Computed values

K2CaZrS4 (P2/m) by PET-OMat-S (machine-learned potential) => average volume per atom 25.2 Å³/atom
Zr2SrBaO6 (#187) by rigid-ion Morse (force field) (remark: doubtful: the cell and its end members may not have kept one structure) => mixing energy relative to BaZrO3 and SrZrO3 in the P63/mmc structure 2.361 meV/atom